Simulation summary

compound  system  functional  ECN(P)  average bond length of P [Å]  ECN(O)  average bond length of O [Å]
polar Pca2₁ phase of Hf₀.₅Zr₀.₅O₂ with 6.25 cat.% Sc and 6.25 cat.% P  stress-free, one quasi-random Hf14Zr14Sc2P2O64 cell  r²SCAN+rVV10  4.2  1.609  3.0  2.056